DFT results

[TM] Y2Ag3Pt3P2 (space group #42): volume = 18 Å³/atom